r²SCAN gives YPdGa5 [P4/mmm] a real part of the dielectric function at 633 nm of -0.61 and an imaginary part of the relative permittivity at 633 nm of 28.
r²SCAN predicts that SrAl4 [I4/mmm] has a real part of the dielectric function at 633 nm of 5.0 and an imaginary part of the relative permittivity at 633 nm of 33.
r2SCAN+rVV10 predicts that La2Ge2Bi [Cmmm] has a real part of the dielectric function at 633 nm of 2.1 and an imaginary part of the relative permittivity at 633 nm of 22.
r²SCAN gives BaCuP [P63/mmc] a real part of the dielectric function at 633 nm of 13 and an imaginary part of the relative permittivity at 633 nm of 15.
r²SCAN gives ScCu6Ga6 [Immm] a real part of the dielectric function at 633 nm of -1.6 and an imaginary part of the relative permittivity at 633 nm of 24.
r²SCAN predicts that TaRuBe [P-62m] has a real part of the dielectric function at 633 nm of 20 and an imaginary part of the relative permittivity at 633 nm of 31.
r²SCAN gives ZrV6P4 [P-6m2] a real part of the dielectric function at 633 nm of 4.3 and an imaginary part of the relative permittivity at 633 nm of 26.
r²SCAN predicts that NbV2C [Cmcm] has a real part of the dielectric function at 633 nm of 6.5 and an imaginary part of the relative permittivity at 633 nm of 25.
r2SCAN+rVV10 predicts that LaAsSe [Cmce] has a real part of the dielectric function at 633 nm of 8.4 and an imaginary part of the relative permittivity at 633 nm of 5.7.
r2SCAN+rVV10 predicts that Y4Te2SeS [P2/m] has a real part of the dielectric function at 633 nm of -2.2 and an imaginary part of the relative permittivity at 633 nm of 11.
r²SCAN gives MgPd8Cu2 [C2/m] a real part of the dielectric function at 633 nm of -11 and an imaginary part of the relative permittivity at 633 nm of 19.
r²SCAN predicts that Y2CuGa3 [Pmm2] has a real part of the dielectric function at 633 nm of -4.5 and an imaginary part of the relative permittivity at 633 nm of 15.